Calculated properties

1T-TiS2 in P-3m1, Al_{Ti}, 1 in 9 by PBE+D3(BJ) => substitutional energy 2.0 eV
ordered W0.5Mo0.5S0.5Se1.5 in P3m1, vanadium atom occupying a Mo lattice site, 1 in 4 by PBE+D3(BJ) => substitutional energy 0.0 eV
BaLaAuSi3 in Amm2, As substituting for Si (site 1 of 6), 1 in 12 by DFT (PBE) (remark: doubtful: it includes the strain energy of another functional's geometry) => substitutional energy -0.7 eV
ordered Ba1.5Sr1.5P2O8 in C2/m, Cl_{O} (site 1 of 6), 1 in 16 by DFT (PBE) (remark: doubtful: it includes the strain energy of another functional's geometry) => substitutional energy 4.1 eV
α-TiNI in Pmmn, Br substituting for I, 1 in 8 by DFT (LDA) (remark: doubtful: it includes the strain energy of another functional's geometry) => substitutional energy -0.5 eV
WMo2 in C2/m, Nb_{Mo} (next to 4 Mo and 4 W), 1 in 24 by PET-OMat-S (machine-learned potential) => substitutional energy -0.3 eV
ordered Sn0.25Si0.75O2 in Pmmm, Al_{Si} (site 1 of 3), 1 in 9 by MACE-MPA-0 (machine-learned potential) => substitutional energy 0.1 eV
ordered Sn0.3Ge0.4Si0.3 in Cm, Al_{Si} (site 2 of 3), 1 in 9 by DFT (LDA) (remark: doubtful: it includes the strain energy of another functional's geometry) => substitutional energy 0.1 eV